DFT results

decomposition of surface-bound CH3CC to surface-bound CH2CC and hydrogen adatom on Mo(321) by harmonic transition-state theory on rev-vdW-DF2 (remark: this method missed its lab check on barriers) -> log10 of the forward rate constant in s⁻¹ (200 °C) 9.1, log10 of the forward rate constant in s⁻¹ (300 °C) 9.8, log10 of the forward rate constant in s⁻¹ (400 °C) 10.2, log10 of the backward rate constant in s⁻¹ (300 °C, per site at unit coverages) 6.8
reaction Ru(C2H5)Cp(CO)2* → RuCp(CO)2* + C2H5* on Ru(0001) precovered with 10.1 H per nm², 1.59 nm² of surface per periodic cell by harmonic transition-state theory on r²SCAN+rVV10//rev-vdW-DF2 (remark: the same calculation in rev-vdW-DF2 missed its lab check on clean surfaces' barriers; the search may have missed a lower arrangement of the layer; may be too fast, as any rise to the separated fragments isn't counted) -> log10 of the forward rate constant in s⁻¹ (200 °C) 8.2, log10 of the forward rate constant in s⁻¹ (300 °C) 9.1, log10 of the forward rate constant in s⁻¹ (400 °C) 9.7, log10 of the reaction probability per collision from the gas (300 °C, if the layer doesn't block it) 0.0
H2(a) + F(a) → HF(a) + H(a) on Rh(111) by harmonic transition-state theory on optB88-vdW//rev-vdW-DF2 (remark: the same calculation in rev-vdW-DF2 missed its lab check on barriers) -> log10 of the forward rate constant in s⁻¹ (200 °C, per site at unit coverages) 10.2, log10 of the forward rate constant in s⁻¹ (300 °C, per site at unit coverages) 10.5, log10 of the forward rate constant in s⁻¹ (400 °C, per site at unit coverages) 10.7, log10 of the backward rate constant in s⁻¹ (300 °C, per site at unit coverages) 7.2
formation of C* and H* from CH* on Ir(111) already covered by 7.8 CH per nm², 1.03 nm² of surface per periodic cell by harmonic transition-state theory on optB88-vdW//rev-vdW-DF2 (remark: the same calculation in rev-vdW-DF2 missed its lab check on clean surfaces' barriers) -> log10 of the forward rate constant in s⁻¹ (200 °C) 0.1, log10 of the forward rate constant in s⁻¹ (300 °C) 2.5, log10 of the forward rate constant in s⁻¹ (400 °C) 4.1, log10 of the backward rate constant in s⁻¹ (300 °C, per site at unit coverages) 9.3
elementary step Ti(CH3)2* + H* → Ti(CH3)* + CH4* on N/Ti-terminated TiN(100) by harmonic transition-state theory on optB88-vdW//rev-vdW-DF2 (remark: the same calculation in rev-vdW-DF2 missed its lab check on barriers; a lower minimum lies just before the saddle; only an estimate, as no saddle converged) -> log10 of the forward rate constant in s⁻¹ (200 °C, per site at unit coverages) 8.4, log10 of the forward rate constant in s⁻¹ (300 °C, per site at unit coverages) 9.7, log10 of the forward rate constant in s⁻¹ (400 °C, per site at unit coverages) 10.6